DFT results

formula  space group  case  theory  electron affinity [eV]
Ba₂CoO₄(001) surface  #62  terminated by Ba over 2 O, from the bulk band edges  r2SCAN+U  2.19